Computed values

Calculations on dipotassium hexabromoosmate (K2OsBr6) (C2/m, #12) with r2SCAN+rVV10 yield a hole effective mass along the b axis of 1.4 m_0 and a hole eff. mass (c direction) of 1.6 m_0.

Calculations on Pd2 Ru1 Sc3 (P4/mmm, #123) with r2SCAN yield a plasma frequency ωp of 5.07 eV, an rms electron group velocity at EF of 5.67 ×10⁵ m/s, a ρλ of 11.7 ×10⁻¹⁶ Ω m², a lowest plasma frequency ωp of 4.48 eV, a maximum plasma frequency of 6.08 eV and a ρ × λ (best axis) of 8.15 ×10⁻¹⁶ Ω m².